Within PBE+D3(BJ), In4Al2Se3S3 in Cm (remark: doubtful) is found to have an effective mass of electrons of 0.39 mₑ.